Q: What does r2SCAN ΔSCF on r2SCAN+rVV10 geometries give for a surface O atom (bonded to H and Hf, and to Hf of the adsorbate; donating an H bond to O; 1.4 Å below the adsorbate-free surface's top heavy atom) beside the adsorbed product of the step O-H* + O-HfCl3* → (O)2HfCl2* + HCl (earlier: HfCl4 binds at O-H and loses Cl as HCl) on amorphous HfO2 with 6.7 OH per nm² (coverage 0.84 per nm²) (remark: its lab check passed, but had no case like this; one small patch, and a learned potential made the glass; the product may have lower forms)?
A: The binding energy E$_{b}$ of the oxygen 1s level with respect to the vacuum level of the surface without adsorbates (calibrated to one measured line) is 536.19 eV, the oxygen 1s core-electron binding energy shift (ΔCEBE) from the same level in the substrate is 1.84 eV, the initial-state component of the O 1s binding energy shift with respect to the substrate line is 0.88 eV and the final-state term of ΔE$_{B}$(O 1s) relative to the substrate peak is 0.96 eV.

Task: estimate the r2SCAN ΔSCF on r2SCAN+rVV10 geometries result for a surface O atom (bonded to H and Si, and to Ti of the adsorbate; 3.3 Å below the adsorbate-free surface's top heavy atom) beside intact adsorbed TiBr4 on α-cristobalite SiO$_{2}$ (101) with a trimethylsiloxy grafting density of 2.4 nm⁻² and a surface OH density of 2.4 nm⁻² (surface concentration Γ = 0.61 nm⁻²) (remark: its lab check passed, but had no case like this; one of several forms of this termination).
Answer: binding energy E$_{b}$ of the oxygen 1s level with respect to the vacuum level of the surface without adsorbates (calibrated to one measured line) 538.30 eV, oxygen 1s core-electron binding energy shift (ΔCEBE) from the same level in the substrate 1.03 eV, initial-state component of the O 1s binding energy shift with respect to the substrate line 1.25 eV and final-state term of ΔE$_{B}$(O 1s) relative to the substrate peak -0.22 eV